DFT results

| Formula | System | Theory | Remark | Result |
|---|---|---|---|---|
| fluorinated wurtzite ZnO(10-10) (F coverage 11.9 nm⁻²) | Cl atom (bonded to Hf; Cl-Hf 2.41 Å) of intact adsorbed HfCl4, θ = 0.75 nm⁻² | r2SCAN ΔSCF on r2SCAN+rVV10 geometries | not checked against measurements; the surface is metastable, as it has a lower form; at best metastable, as a reacted form is lower; a bond of the surface opens | Cl 2p3/2 XPS chemical shift referenced to the Cl atom bonded to Hf in the free HfCl4 molecule -0.50 eV; Cl 2p3/2 CLS in the initial-state approximation, relative to Cl bonded to Hf in isolated HfCl4 molecules 0.72 eV; Cl 2p3/2 core-level shift minus its initial-state part, relative to Cl bonded to Hf in gas-phase HfCl4 -1.22 eV |
| Ir(111)-(2×2) with 0.25 ML of O in fcc sites | Cl atom (bonded to Sn, and to Ir of the surface; one of 2 alike) of intact adsorbed SnCl4, θ = 0.98 nm⁻² | RPBE ΔSCF on r2SCAN+rVV10 geometries | not checked against measurements; at best metastable, as a reacted form is lower | Cl 2p3/2 BE shift (after adding the work function of the surface without adsorbates, reference: Cl attached to Sn in SnCl4 vapor) -2.95 eV |